{"formula": "SrAuZnSn2", "sg": "I-4m2, tetragonal", "xc": "r2SCAN", "absorption cross section per unit volume of a small sphere in water from 400 to 700 nm [μm²/μm³]": 13, "absorption cross section per unit volume of a small sphere in water from 700 to 1350 nm [μm²/μm³]": 7.5}
{"formula": "β-HgS", "sg": "F-43m", "xc": "r2SCAN+rVV10", "absorption cross section per unit volume of a small sphere in water from 400 to 700 nm [μm²/μm³]": 8.7, "absorption cross section per unit volume of a small sphere in water from 700 to 1350 nm [μm²/μm³]": 3.2}
{"formula": "YCu4Sn", "sg": "F-43m, cubic", "xc": "r2SCAN", "absorption cross section per unit volume of a small sphere in water from 400 to 700 nm [μm²/μm³]": 13, "absorption cross section per unit volume of a small sphere in water from 700 to 1350 nm [μm²/μm³]": 3.2}
{"formula": "ScRh2Ge2", "sg": "I4/mmm", "xc": "r2SCAN", "absorption cross section per unit volume of a small sphere in water from 400 to 700 nm [μm²/μm³]": 17, "absorption cross section per unit volume of a small sphere in water from 700 to 1350 nm [μm²/μm³]": 5.5}
{"formula": "YPdZnIn", "sg": "F-43m, cubic", "xc": "r2SCAN", "absorption cross section per unit volume of a small sphere in water from 400 to 700 nm [μm²/μm³]": 22, "absorption cross section per unit volume of a small sphere in water from 700 to 1350 nm [μm²/μm³]": 3.9}
{"formula": "Ca2Au2In", "sg": "P4/mbm, tetragonal", "xc": "r2SCAN", "absorption cross section per unit volume of a small sphere in water from 400 to 700 nm [μm²/μm³]": 29, "absorption cross section per unit volume of a small sphere in water from 700 to 1350 nm [μm²/μm³]": 5.9}
{"formula": "SrRhZn3", "sg": "C2/m", "xc": "r2SCAN", "absorption cross section per unit volume of a small sphere in water from 400 to 700 nm [μm²/μm³]": 28, "absorption cross section per unit volume of a small sphere in water from 700 to 1350 nm [μm²/μm³]": 5.8}
{"formula": "Sc2Ge", "sg": "P4/nmm, tetragonal", "xc": "r2SCAN", "absorption cross section per unit volume of a small sphere in water from 400 to 700 nm [μm²/μm³]": 15, "absorption cross section per unit volume of a small sphere in water from 700 to 1350 nm [μm²/μm³]": 4.4}
{"formula": "La2Ni3Zn", "sg": "Fmmm, orthorhombic", "xc": "r2SCAN", "absorption cross section per unit volume of a small sphere in water from 400 to 700 nm [μm²/μm³]": 14, "absorption cross section per unit volume of a small sphere in water from 700 to 1350 nm [μm²/μm³]": 4.7}
{"formula": "CoSbSe", "sg": "Pmn2_1, orthorhombic", "xc": "r2SCAN", "absorption cross section per unit volume of a small sphere in water from 400 to 700 nm [μm²/μm³]": 8.0, "absorption cross section per unit volume of a small sphere in water from 700 to 1350 nm [μm²/μm³]": 1.5}
{"formula": "Nd2MgCu2", "sg": "P4/mbm", "xc": "r2SCAN", "absorption cross section per unit volume of a small sphere in water from 400 to 700 nm [μm²/μm³]": 22, "absorption cross section per unit volume of a small sphere in water from 700 to 1350 nm [μm²/μm³]": 5.5}
{"formula": "BaZn5", "sg": "Cmcm", "xc": "r2SCAN", "absorption cross section per unit volume of a small sphere in water from 400 to 700 nm [μm²/μm³]": 13, "absorption cross section per unit volume of a small sphere in water from 700 to 1350 nm [μm²/μm³]": 4.8}
{"formula": "Ba2Au2P", "sg": "C2/m", "xc": "r2SCAN+rVV10", "absorption cross section per unit volume of a small sphere in water from 400 to 700 nm [μm²/μm³]": 16, "absorption cross section per unit volume of a small sphere in water from 700 to 1350 nm [μm²/μm³]": 4.9}
{"formula": "EuNiIn2", "sg": "Cmcm", "xc": "r2SCAN", "absorption cross section per unit volume of a small sphere in water from 400 to 700 nm [μm²/μm³]": 16, "absorption cross section per unit volume of a small sphere in water from 700 to 1350 nm [μm²/μm³]": 6.6}
{"formula": "Ti6MoZn5", "sg": "Cmmm, orthorhombic", "xc": "r2SCAN", "absorption cross section per unit volume of a small sphere in water from 400 to 700 nm [μm²/μm³]": 12, "absorption cross section per unit volume of a small sphere in water from 700 to 1350 nm [μm²/μm³]": 4.1}
{"formula": "Ti2InC", "sg": "R-3m, rhombohedral", "xc": "r2SCAN", "absorption cross section per unit volume of a small sphere in water from 400 to 700 nm [μm²/μm³]": 13, "absorption cross section per unit volume of a small sphere in water from 700 to 1350 nm [μm²/μm³]": 4.8}
{"formula": "TiCu5Ga2", "sg": "P4/mmm", "xc": "r2SCAN", "absorption cross section per unit volume of a small sphere in water from 400 to 700 nm [μm²/μm³]": 11, "absorption cross section per unit volume of a small sphere in water from 700 to 1350 nm [μm²/μm³]": 5.7}
{"formula": "Mg4Ag2Ga5", "sg": "P2/m, monoclinic", "xc": "r2SCAN", "absorption cross section per unit volume of a small sphere in water from 400 to 700 nm [μm²/μm³]": 8.3, "absorption cross section per unit volume of a small sphere in water from 700 to 1350 nm [μm²/μm³]": 1.6}
{"formula": "CsKAu2Te2", "sg": "P-3m1, trigonal", "xc": "r2SCAN+rVV10", "absorption cross section per unit volume of a small sphere in water from 400 to 700 nm [μm²/μm³]": 6.4, "absorption cross section per unit volume of a small sphere in water from 700 to 1350 nm [μm²/μm³]": 4.8}
{"formula": "Cu2PdSi", "sg": "I-4m2, tetragonal", "xc": "r2SCAN", "absorption cross section per unit volume of a small sphere in water from 400 to 700 nm [μm²/μm³]": 25, "absorption cross section per unit volume of a small sphere in water from 700 to 1350 nm [μm²/μm³]": 4.7}
{"formula": "YbMo2Al4", "sg": "I4/mmm, tetragonal", "xc": "r2SCAN", "absorption cross section per unit volume of a small sphere in water from 400 to 700 nm [μm²/μm³]": 15, "absorption cross section per unit volume of a small sphere in water from 700 to 1350 nm [μm²/μm³]": 6.0}
{"formula": "YScCS", "sg": "R3m", "xc": "r2SCAN", "absorption cross section per unit volume of a small sphere in water from 400 to 700 nm [μm²/μm³]": 12, "absorption cross section per unit volume of a small sphere in water from 700 to 1350 nm [μm²/μm³]": 3.5}
{"formula": "SrGa2Al2", "sg": "P4/nmm, tetragonal", "xc": "r2SCAN", "absorption cross section per unit volume of a small sphere in water from 400 to 700 nm [μm²/μm³]": 9.1, "absorption cross section per unit volume of a small sphere in water from 700 to 1350 nm [μm²/μm³]": 5.2}
{"formula": "MnCo3H4", "sg": "Pm-3m, cubic", "xc": "r2SCAN", "absorption cross section per unit volume of a small sphere in water from 400 to 700 nm [μm²/μm³]": 14, "absorption cross section per unit volume of a small sphere in water from 700 to 1350 nm [μm²/μm³]": 5.7}